DFT results

Nd3Si6N11 in P4bm, B on Si's site; r²SCAN, against HSE06's band edges (remark: 4f levels left out); height of B's acceptor level above the valence-band top: 0.70 eV; defect's deepest level, from the nearer band edge: 0.70 eV